Simulation summary

Mo3WS8, sheet / PBE (remark: doubtful: the cell and its end members may not have kept one structure) / ΔE_mix vs. isostructural 2D WS2 and 2D MoS2 -1.793 meV per atom